Simulation summary

Task: estimate the detailed balance with unit sticking on r2SCAN+rVV10//rev-vdW-DF2 result for CH3NC(CH3)NCH2 adsorbed on the NiSi (010) facet terminated by nickel and silicon (b axis shortest, c axis longest) (remark: the same calculation in rev-vdW-DF2 missed its lab check on binding energies).
Answer: log₁₀ of the desorption rate coefficient in s⁻¹ at 200 °C -25.7, log₁₀ of the desorption rate coefficient in s⁻¹ at 300 °C -17.7 and log₁₀ of the desorption rate coefficient in s⁻¹ at 400 °C -12.2

Task: estimate the PBEsol on HSE06 geometries result for Ni on Ti's site in anatase TiO2 (I41/amd) (charge -1, spin 1/2, about D2d symmetry).
Answer: total nickel spin population 0.72 electrons, total oxygen spin population 0.18 electrons and total titanium spin population 0.09 electrons

Task: estimate the HSE06 on r2SCAN geometries result for a Zn atom (bonded to 4 O; 2.70 Å from the defect) at interstitial H (charge -1; as a hydroxyl; nearest metals Zn at 2.5 Å, Zn at 2.6 Å, Ga at 2.7 Å, Zn at 2.7 Å and Ga at 2.7 Å) in gallium zinc oxide (amorphous, 1 Ga per 2 Zn) (remark: such values missed their lab check; a learned potential made the glass; metals trap two of the electrons, and in HSE06 such forms are almost never as stable as charge +1; includes a lasting rearrangement of the glass).
Answer: QCC C_Q for Zn-67 28.9 MHz

Q: What does LDA on r2SCAN+rVV10 geometries give for a T-phase (P42/nmc) Hf0.5Zr0.5O2 (101) film with 6 layers of metal ions and vacuum on both sides (hkl referred to a 3.6×3.6×5.2 Å cell, Hf/Zr alternating planes, clean surfaces, 2 In substituting Hf and 1 O vacancy per 45 Å², dopants in the topmost cation layer) (remark: not checked against measurements; includes the doped film's leaving its phase)?
A: The solution energy per In, taking up bixbyite In2O3 and giving off monoclinic HfO2 is -0.136 eV per In and the change in vacuum-level offset upon doping (face nearer the dopants minus far face) is 1.68 eV.

Q: What does rev-vdW-DF2//r2SCAN+rVV10 give for the reaction Si3H8(g) → SiH(SiH3)2* + H* (dissociative adsorption) at two top atoms that face each other across a trough (bare Si and bare Si) on otherwise hydrogen-terminated Si(110) surface (1.25 nm² simulation cell) (remark: r2SCAN+rVV10 missed its lab check on barriers; the saddle may be that of another motion)?
A: The activation energy from the adsorbed state is 0.01 eV, the apparent activation energy (TS relative to the separated reactants) is -0.53 eV, the reverse reaction barrier is 2.05 eV and the overall reaction barrier, maximum energy rise from any state to a subsequent state is 0.01 eV.

Q: What does PBEsol give for the band of the C-C stretch of CH bonded to two C and Hf (mixed with the bend of CH bonded to two C and Hf; C-C stretch of CH3 bonded to C; the 4th highest in wavenumber of 4 such; one mode per cell) at the reacting site after the step O-H* + Hf(MeCp)2Me(OMe) → O-Hf(MeCp)2(OMe)* + CH4 on hydroxylated α-Al2O3(0001) with a bridging OH density of 15.3 nm⁻² (slab model with a cell area of 1.4 nm²) (remark: such values missed their lab check in r2SCAN+rVV10; the product may have lower forms)?
A: The harmonic wavenumber is 1254 cm⁻¹.

Q: What does rev-vdW-DF2 give for H_ad on RuAl(110) (mixed Al/Ru termination) (8 H adatoms per cell (10.5 nm⁻²), the most weakly bound one in its preferred site while the rest remain adsorbed)?
A: The H z-coordinate relative to the top atoms of the clean slab (positive towards vacuum) is 1.36 Å, the minimum H–Ru interatomic distance is 1.64 Å, the shortest distance from this hydrogen atom to another hydrogen atom of the layer is 2.16 Å and the H Bader charge is -0.24 e.

Q: What does rev-vdW-DF2 give for the reaction CH3OH* → CH3O* + H* on Ru(0001) precovered with 1.3 hfac per nm² (1.59 nm² cell, hfac: hexafluoroacetylacetonate) (remark: the barrier may be too high, as the path starts above the reactants' lowest state)?
A: The O-H bond length in the transition state (breaking bond) is 1.43 Å, the imaginary frequency of the transition state (magnitude, rigid slab) is 1169 cm⁻¹, the net adsorbate charge at the transition state from Bader analysis is -0.30 e and the ZPVE correction to the forward barrier height is -0.24 eV.

Q: What does RPBE on rescaled r2SCAN geometries give for interstitial O in CoSi2 (Fm-3m) (most stable site, O taken from H2O with release of H2) (remark: not checked against measurements)?
A: The heat of solution without zero-point correction is 1.79 eV and the energy of dissolution (r2SCAN ZPVE included) is 1.57 eV.

Q: What does r2SCAN+rVV10//rev-vdW-DF2 give for an adlayer of MeCp on Rh(100) (1.82 nm² cell) (remark: not checked against measurements)?
A: The ΔE_f per adsorbate at 0.6 nm^-2 vs. CH4(g) and H2(g), mean is 4.02 eV, the ΔE_f per adsorbate at 1.1 nm^-2 vs. CH4(g) and H2(g), mean is 4.05 eV, the ΔE_f per adsorbate at 1.7 nm^-2 vs. CH4(g) and H2(g), mean is 4.10 eV, the ΔE_f per adsorbate at 2.2 nm^-2 vs. CH4(g) and H2(g), mean is 4.13 eV and the ΔE_f per adsorbate at 2.8 nm^-2 vs. CH4(g) and H2(g), mean is 4.23 eV.

Task: estimate the PBEsol on r2SCAN geometries result for the point defect Mn_Al in OsAl intermetallic (Pm-3m) (chemical-potential range limited by precipitation of the pure elements or by vacancies forming spontaneously, without other compounds as competing phases) (remark: not checked against measurements).
Answer: dissolution energy of Mn from bulk Mn (Os-rich) -0.07 eV and dissolution energy of Mn from bulk Mn (Al-rich) 0.64 eV

Task: estimate the rev-vdW-DF2 result for an adsorbed F atom on an isolated WSe2 monolayer (2H polytype) with both in-plane lattice constants expanded by 2% (remark: not checked against measurements).
Answer: binding energy of the free neutral atom to the sheet (positive if bound) 1.92 eV

Q: What does r2SCAN-D4//ωB97X-D3(BJ) give for the pre-reactive complex for the silylation reaction RhCl3 + Si2Cl6 → Rh(SiCl3)Cl2 + SiCl4 in the gas phase (spin singlet) (remark: not checked against measurements; a ground state's spin is unsure)?
A: The relative enthalpy ΔH at 298 K (isolated reactants taken as zero) is -66.9 kJ/mol.

Task: estimate the r2SCAN result for crystalline Si3Ge (P-4m2) with 3.8×10²⁰ cm⁻³ of Te impurities at 3.12% Ge-site occupancy (ordered alloy, neutral dopants in a periodic supercell, undoped r2SCAN lattice parameters, without SOC) (remark: not checked against measurements).
Answer: E(lowest split CBM level, doped) − E_CBM(undoped) -0.244 eV, unfolding weight of the lowest-energy CBM sublevel 72 %, doping-induced shift of the second-lowest level of the split conduction band edge 0.208 eV and fraction of conduction-band-edge spectral weight in the second lowest of the split levels 21 %

Task: estimate the PBEsol result for non-polar orthorhombic (Pbcn) HfO2 with Mg on 3.12% of the cation sites, compensating vacancies on 1.56% of the O sites and uncompensated vacancies on 1.56% of the O sites (cell and ions relaxed to zero stress, single Hf31MgO62 SQS cell) (remark: not checked against measurements).
Answer: pseudocubic short-axis length 4.911 Å, intermediate edge length of the pseudocubic cell 5.191 Å and longest edge of the pseudocubic cell 5.687 Å

Q: What does HSE06-D3(BJ)//r2SCAN+rVV10 give for the etch reaction SnF4(s) + 4 Htfac(g) → Sn(tfac)4(g) + 4 HF(g) (tfac = trifluoroacetylacetonate) of SnF4 in its bulk form (I4/mmm) (remark: only r2SCAN+rVV10 has a lab check's verdict)?
A: The net reaction energy per atom removed is 1.89 eV.